Relaxed structures from a DFT study of the gas-phase protolysis Ru(acac)2(CO)2 + H2O2 → Ru(acac)(OOH)(CO)2 + Hacac; Hacac: acetylacetone (enol), acac: acetylacetonate

They can include metastable forms and fragments. Learned potentials proposed many of the starting structures.

A free molecule (7 C, 8 H, 6 O and 1 Ru atoms, singlet), relaxed in ωB97X-D3(BJ):
22
pbc="F F F"
Ru -0.548 1.517 0.888
C 2.751 -1.291 0.413
H 3.527 -0.583 0.082
H 2.86 -2.235 -0.136
H 2.91 -1.469 1.487
C 1.395 -0.657 0.215
O 1.229 0.437 0.836
C 0.455 -1.294 -0.623
H 0.749 -2.249 -1.056
C -0.77 -0.755 -1.043
C -1.597 -1.498 -2.064
H -2.589 -1.704 -1.635
H -1.751 -0.851 -2.941
H -1.13 -2.439 -2.381
O -1.275 0.353 -0.658
C -1.27 0.442 2.198
O -1.749 -0.23 2.99
C 0.114 2.684 2.202
O 0.518 3.388 3.002
O -1.917 2.823 0.274
O -0.815 3.051 -0.628
H -1.1 2.561 -1.421

The reactants' complex (12 C, 16 H, 8 O and 1 Ru atoms, singlet), relaxed in ωB97X-D3(BJ):
37
pbc="F F F"
Ru 0.308 0.06 -1.355
C 0.552 2.127 2.469
H 0.117 3.061 2.844
H 1.649 2.176 2.547
H 0.217 1.288 3.099
C 0.173 1.846 1.036
O 0.664 0.766 0.56
C -0.654 2.742 0.349
H -1.002 3.613 0.905
C -1.081 2.641 -0.993
C -1.991 3.708 -1.552
H -1.546 4.117 -2.471
H -2.177 4.52 -0.837
H -2.949 3.241 -1.831
O -0.779 1.73 -1.822
C -2.968 -1.943 0.659
H -3.031 -2.863 1.255
H -3.271 -1.083 1.275
H -3.672 -2.004 -0.185
C -1.58 -1.691 0.121
O -1.461 -0.624 -0.554
C -0.558 -2.622 0.395
H -0.832 -3.486 0.999
C 0.781 -2.546 -0.014
C 1.752 -3.609 0.43
H 2.35 -3.945 -0.43
H 2.437 -3.154 1.163
H 1.248 -4.469 0.891
O 1.305 -1.63 -0.737
C 1.898 0.835 -2.014
O 2.844 1.324 -2.419
C -0.078 -0.692 -3.031
O -0.328 -1.157 -4.041
O 3.615 -0.492 0.418
H 3.117 -1.093 -0.168
O 2.864 -0.611 1.629
H 2.07 -0.08 1.411

The reactants' complex (12 C, 16 H, 8 O and 1 Ru atoms, singlet), relaxed in ωB97X-D3(BJ):
37
pbc="F F F"
Ru 0.141 0.106 -1.384
C 0.908 2.008 2.455
H 0.538 2.929 2.921
H 2.007 2.042 2.397
H 0.642 1.145 3.086
C 0.348 1.795 1.071
O 0.752 0.727 0.495
C -0.536 2.734 0.528
H -0.792 3.586 1.158
C -1.125 2.698 -0.754
C -2.076 3.802 -1.151
H -1.774 4.207 -2.128
H -2.116 4.61 -0.41
H -3.082 3.37 -1.271
O -0.949 1.818 -1.65
C 1.697 -3.655 0.085
H 1.233 -4.516 0.585
H 2.167 -3.979 -0.855
H 2.485 -3.24 0.734
C 0.707 -2.555 -0.198
O 1.159 -1.629 -0.957
C -0.569 -2.612 0.38
H -0.786 -3.487 0.991
C -1.594 -1.651 0.263
C -2.913 -1.895 0.956
H -3.164 -1.015 1.566
H -3.7 -2 0.193
H -2.899 -2.793 1.587
O -1.533 -0.566 -0.392
C 1.657 0.869 -2.21
O 2.558 1.352 -2.712
C -0.474 -0.571 -3.023
O -0.864 -0.99 -4.01
O 3.628 -0.584 -0.076
H 3.045 -1.156 -0.611
O 3.038 -0.729 1.218
H 2.236 -0.175 1.123
